Compound	Case	Theory	Remark	Result
P-doped Σ5 (210)[001] symmetric tilt grain boundary of bcc Mo	one segregated atom for every 0.89 nm² of boundary	RPBE	only its sign in r2SCAN was checked against measurements	Rice-Wang strengthening energy per solute atom (positive = strengthening, negative = embrittling), solute in its most stable site on either fracture surface -0.80 eV
S at the coincidence interface of Cu(111) with Ti-terminated TiN(111)	one solute atom per 0.66 nm², matched at 4:3 surface cells, rotated by 30°, TiN strained by -2.4% and -2.4%	RPBE	the same calculation in r2SCAN missed its lab check; an idealized interface, with no sites tried inside the TiN; the conductor would break within itself first	Rice-Wang change in cleavage work per impurity atom (negative when embrittling), impurity left on the Cu side of the cleaved interface -0.85 eV
Pd solute at the Σ5(310)[001] STGB in fcc Cu	one segregated atom for every 0.81 nm² of boundary	PBEsol	only its sign in r2SCAN was checked against measurements	Rice-Wang change in work of separation per solute atom, solute left in its as-cleaved position (negative if embrittling) 0.44 eV
Mn substituting for Al at the Σ3 (112)[1-10] symmetric tilt grain boundary in CsCl-type RhAl	one solute atom per 0.87 nm²	RPBE	not checked against measurements	Rice-Wang strengthening energy per solute atom (positive = strengthening, negative = embrittling), solute in its most stable site on either fracture surface 0.16 eV